Simulation summary

Nb5Si3 (space group Fmmm), Pb substituting for Nb (4-fold site), 1 in 20 by r2SCAN → a-axis lattice constant 9.352 Å, cell length b 9.356 Å, c-axis length 11.90 Å, mean distance between the dopant and its 4 nearest neighbours 2.677 Å, change in cell volume per atom 1.032 %
NbCu₃S₃Se (space group R3m, No. 160) by r2SCAN → a-axis lattice constant 7.884 Å, c-axis length 9.410 Å
TaSr₁₅O₁₆ (space group Im3̄m, No. 229) by PBEsol → a-axis lattice constant 10.14 Å
Ca₃As₂P (space group P6̄2m, No. 189) by HSE06 → a-axis lattice constant 7.792 Å, c-axis length 5.852 Å, mass density 3.249 g/cc, average nearest-neighbor distance 2.700 Å, mean Ca–neighbor distance (6 nearest neighbors) 2.997 Å
SnInAg₆ (space group P6̄m2, No. 187) by r2SCAN → a-axis lattice constant 5.971 Å, c-axis length 4.816 Å
CrWNbN₃ (space group Cm, No. 8), Fe_Cr defect, 1-in-4 replacement by PBEsol → a-axis lattice constant 5.017 Å, cell length b 2.870 Å, c-axis length 8.348 Å, mean distance between the dopant and its 5 nearest neighbours 2.112 Å, change in cell volume per atom 0.128 %
Y3RhSi3 (space group P-1), Ge substituting for Si (next to 1 Rh, 1 Si and 7 Y), 1 in 12 by r2SCAN → a-axis lattice constant 4.227 Å, cell length b 5.701 Å, c-axis length 12.89 Å, mean distance between the dopant and its 9 nearest neighbours 2.926 Å, change in cell volume per atom 0.341 %
Al₅Cu₃NiCo (space group P4mm, No. 99), Cd_Al defect (site 5 of 5), 1-in-20 replacement by r2SCAN → a-axis lattice constant 2.920 Å, c-axis length 14.66 Å, mean distance between the dopant and its 14 nearest neighbours 2.764 Å, change in cell volume per atom 1.182 %
beta-CuB₄O₇, Si_B defect (site 2 of 2), 1-in-16 replacement by r2SCAN → a-axis lattice constant 10.94 Å, cell length b 6.546 Å, c-axis length 5.161 Å, mean distance between the dopant and its 4 nearest neighbours 1.606 Å, change in cell volume per atom 3.456 %
GeSi6 (space group I41/amd), As substituting for Si (site 2 of 3), 1.67% As by r2SCAN → a-axis lattice constant 3.872 Å, c-axis length 38.26 Å, mean distance between the dopant and its 4 nearest neighbours 2.431 Å, change in cell volume per atom -0.017 %
Co₅IrSc₆ (space group C2/m, No. 12), Pt_Co defect (site 1 of 3), 1-in-15 replacement by PBEsol → a-axis lattice constant 4.405 Å, cell length b 13.17 Å, c-axis length 6.211 Å, mean distance between the dopant and its 8 nearest neighbours 2.743 Å, change in cell volume per atom 1.186 %
TiZrCSe (space group P6₃mc, No. 186), B_C defect, 1-in-8 replacement by r2SCAN → a-axis lattice constant 3.389 Å, c-axis length 12.13 Å, mean distance between the dopant and its 6 nearest neighbours 2.308 Å, change in cell volume per atom 0.708 %
FeNi5P (space group P4/mmm), Ru substituting for Fe, 1 in 4 by r2SCAN → a-axis lattice constant 3.575 Å, c-axis length 6.196 Å, mean distance between the dopant and its 12 nearest neighbours 2.533 Å, change in cell volume per atom 0.965 %
Ba2BiTaO6 (space group R-3), P substituting for O, 1 in 24 by r2SCAN → a-axis lattice constant 6.066 Å, c-axis length 15.20 Å, average distance from the dopant site to its nearest neighbor 2.518 Å, change in cell volume per atom 3.854 %
Co₂LuGe₂ (space group I4/mmm, No. 139), In_Ge defect, 1-in-10 replacement by r2SCAN → a-axis lattice constant 3.909 Å, c-axis length 10.07 Å, mean distance between the dopant and its 5 nearest neighbours 2.497 Å, change in cell volume per atom 2.460 %
Zn₃CdTe₄ (space group P1, No. 1), Ga_Cd defect, 1-in-4 replacement by r2SCAN → a-axis lattice constant 4.380 Å, cell length b 7.651 Å, c-axis length 7.623 Å, mean distance between the dopant and its 4 nearest neighbours 2.748 Å, change in cell volume per atom -0.025 %